First-principles data

[PET-OMat-S (machine-learned potential)] CuPt-ordered In0.5Ga0.5Sb: volume = 33.3 Å³/atom
[r²SCAN] Al3Te4Y [I422, #97]: density = 5.100 g/cm³, mean distance to the nearest neighbour = 2.828 Å, lattice constant a = 8.169 Å, lattice constant c = 6.637 Å, mean distance from the Al site to its first shell of neighbours = 3.259 Å
[r2SCAN+D4] RbNaCO3 [P3m1], -0.5% uniaxial strain along [0001]: calculated smallest direct gap = 3.522 eV
[PBE0@PBE] HfZrO4 [Pc], +1% uniaxial strain along [100], other dimensions held: calculated band gap = 6.43 eV